PBE0-D3(BJ)//ωB97X-D3(BJ) run on intermediate of the gas-phase protolysis Ir(acac)(cod) + HI → Ir(cod)I + Hacac, singlet, whose only reacting bonds are the old Ir-O and the new Ir-I, off the path; Hacac: acetylacetone (enol), acac: acetylacetonate, cod: 1,5-cyclooctadiene (remark: not checked against measurements) finished: enthalpy at 298 K relative to the separated reactants = -88.9 kJ/mol
a collision-limit estimate on ωB97M(2)//PBE0-D3(BJ) run on gas-phase reaction AlMe(OMe)2 → AlMe(OMe) + OMe (remark: not checked against measurements) finished: log10 of an upper bound on the high-pressure rate constant in s⁻¹ (200 °C) = -34.4, log10 of an upper bound on the high-pressure rate constant in s⁻¹ (300 °C) = -25.1, log10 of an upper bound on the high-pressure rate constant in s⁻¹ (400 °C) = -18.6
r2SCAN+rVV10 run on bare W(110), MoOCl4 adsorbed on a full inhibitor layer of trimethoxy(propyl)silane (bound by Si(nPr)(OMe)3 → SiC5H13O2* + CH2O* + ½ H2; 2.0 per nm²), less one molecule per cell,, 1.48 nm² cell (remark: not checked against measurements; the reference layer relaxed to a lower form) finished: molecular adsorption energy (negative if bound) = -6.55 eV
ωB97M(2)//PBE0-D3(BJ) run on the gas-phase reaction ZnMe(NEt2) → Zn(NEt2) + Me (remark: the same calculation in ωB97M-V missed its lab check) finished: bond dissociation enthalpy at 298 K = 326.4 kJ/mol
B2GP-PLYP-D3(BJ)//ωB97X-D3(BJ) run on dissociative electron ionisation of an isolated LaF₃ molecule giving neutral LaF₂, F⁺ and 2 outgoing electrons (remark: not checked against measurements) finished: thermochemical threshold energy at 0 K = 23.98 eV
r2SCAN+rVV10 run on one CO molecule on free-standing pristine graphene (remark: r2SCAN+rVV10 missed its lab check on the few such cases measured) finished: adsorption energy (in its physisorption well, negative if bound) = -0.130 eV
RPBE//rev-vdW-DF2 run on the reaction Mo((CH3)3CN)2(N(CH3)2)2(NH2)* → Mo((CH3)3CN)2(N(CH3)2)2(NH)* + H* on Mo/N-terminated β-Mo2N(001) finished: activation barrier from the adsorbed reactant = 0.88 eV
transition-state theory on r2SCAN+rVV10 run on Si(100)-(2×1), with one H on each dimer atom, etch step (*Si)2(*SiH)SiH + H2O(g) + NH3(g) → (*Si)2(*SiH)Si(OH) + H2(g) + NH3(g) (H2O replacing H, with NH3 as the proton's relay), 1.18 nm² cell (remark: this method missed its lab check on barriers; the saddle may be that of another motion) finished: log10 of the rate constant of crossing the barrier in s⁻¹ (from the adsorbed state, 25 °C) = -0.4, log10 of the rate constant of crossing the barrier in s⁻¹ (from the adsorbed state, 250 °C) = 4.2, log10 of the rate constant of crossing the barrier in s⁻¹ (from the adsorbed state, 600 °C) = 6.6
PBEsol on HSE06 geometries run on IGZO (P2/m), zinc-on-gallium antisite defect next to a zinc-on-gallium antisite defect, Ga and Zn ordered in rows, charge 0, spin 1, about C2h symmetry, nucleus: Zn with 4 O at 1.93 to 2.01 Å, part of the defect, 2.01 Å from the atom with the most spin, mean of 2 alike (remark: a mean over unlike nuclei or directions; not a gapped ground state in this method; the sign means little, as η is near 1) finished: quadrupole coupling eQVzz/h of ⁶⁷Zn = 11.8 MHz
PBEsol run on Er-substituted polar orthorhombic HfO₂ with Er on 6.25% of cation sites and 1.56% of the O sites vacant to compensate it, (111) thin film under +2% biaxial strain, one quasirandom Hf₃₀Er₂O₆₃ supercell (remark: not checked against measurements) finished: mean static permittivity (at fixed strain) = 25.6, static permittivity normal to the film (at fixed strain) = 23.7, mean optical permittivity = 5.06, static permittivity along the long axis a (at fixed strain) = 21.3, static permittivity along b (at fixed strain) = 27.3, static permittivity along the polar axis c (at fixed strain) = 28.0
rev-vdW-DF2 run on reaction Mo(N(CH3)2)2* + O* → Mo(CH3NCH2)(N(CH3)2)* + OH* on Mo(110) (remark: this method missed its lab check) finished: activation barrier from the separately adsorbed reactants = 1.53 eV
r2SCAN on r2SCAN+rVV10 geometries run on amorphous Hf2Si2O5N2, reaction Si-N + NH3 → Si-NH2 + H-N of one molecule with one Si-N bond, at one 1.78 Å bond picked for a low transition state and for a low product, with the attacked Si bonded to 3 O and 1 N, and the leaving N to 3 Si at angles of 116° and 120° to the bond (remark: barely checked against measurements; a learned potential made the glass; probably about 0.2 eV too low, to judge by coupled cluster on molecules; the search is unsure in glasses with a metal) finished: transition-state energy (relative to the free gas and the empty glass) = 0.40 eV, activation barrier (from the molecule's lowest state beside the bond) = 0.25 eV
rev-vdW-DF2 run on O loss from cyclo[CH(O)CHCHCHCHCHCHCH]* to the surface, giving cyclo[CHCHCHCHCHCHCHCH]* + O*, on Cu(111) (remark: not checked against measurements) finished: reaction energy (each species adsorbed separately) = -0.63 eV
HSE06 on r2SCAN geometries run on amorphous mixed oxide of indium, gallium and zinc in the atomic proportions 3:1:1, O atom (bonded to 2 In and 2 Zn; 2.67 Å from the defect) at an O vacancy (charge 0; the missing O was bonded to 2 In and 1 Zn; nearest metals In at 1.7 Å, Zn at 1.8 Å, In at 1.9 Å, In at 3.3 Å and Zn at 3.3 Å) (remark: such values missed their lab check; a learned potential made the glass; it may ionize in a larger cell; includes a lasting rearrangement of the glass) finished: quadrupole coupling C_Q of ¹⁷O = -2.66 MHz
r2SCAN-D4//ωB97X-D3(BJ) run on gas-phase dissociative electron attachment e⁻ + SbEt → Sb + C2H5⁻ (remark: not checked against measurements) finished: thermochemical threshold energy at 0 K = 2.24 eV
HSE06-D3(BJ)//r2SCAN+rVV10 run on amorphous TiO2 with 4.1 OH per nm², MoF6 adsorbed, 1.46 nm² cell (remark: not checked against measurements; one patch of a glass that a learned potential made) finished: molecular adsorption energy (negative if bound) = -0.86 eV